Computed values

DFT (r2SCAN) predicts that InAl5N6 in P3m1 (remark: doubtful: it includes the strain energy of another functional's geometry) has a ΔHf of -1.36 eV/atom. DFT (PBE) predicts that CoFe₃ in #166 (+0.5% uniaxial strain along [11-20]) (remark: doubtful) has a density of states N(E) averaged over approximately EF ± 0.2 eV of 1.540 states/eV per atom, a spin polarization near the Fermi level of 13.57 % and an elastic strain energy of 0.172 meV per atom. DFT (PBEsol) gives SnZrO₄ in #65 a calculated band gap Eg of 2.12 eV. DFT (PBEsol) gives FeMnMg₂O₆ in #123 a ΔHf of -1.65 eV/atom. PET-MAD-S 1.6 (machine-learned potential) gives Zn4SSeTe2 in Cm a Voigt–Reuss–Hill shear modulus of 26.64 GPa, a Young's modulus (Voigt–Reuss–Hill average) of 68.87 GPa, a VRH Poisson's ratio of 0.292, a polycrystalline longitudinal sound velocity of 4.152 km s⁻¹, an isotropic aggregate VS of 2.249 km s⁻¹ and a Debye temperature ΘD from the average sound velocity of 256.4 K. vdW-DF gives Hf₂SrSnO₆ in #38 a V/N of 14.8 Å^3/atom. DFT (PBE) predicts that AlGaNAs in #6 has a V/N of 16.6 Å^3/atom. DFT (r2SCAN) gives β-tritin tetranitride in #176 a ΔHf of 0.21 eV/atom. GFN1-xTB (tight binding) predicts that MoW₃Se₈ in #25 (+2.4% uniaxial strain along [010]) has a V/N of 19.5 Å^3/atom. SevenNet-0 (machine-learned potential) gives SnWO5 in I4mm (at 20 GPa) a V/N of 14.8 Å^3/atom. DFT (PBEsol) gives GaNbS2Se2 in Pm (remark: doubtful: it includes the strain energy of another functional's geometry) a ΔHf of -0.61 eV/atom. DFT (r2SCAN) predicts that SnHf₂SiO₈ in #119 (remark: doubtful) has a hole effective mass (harmonic mean over directions) of 3.965 m0.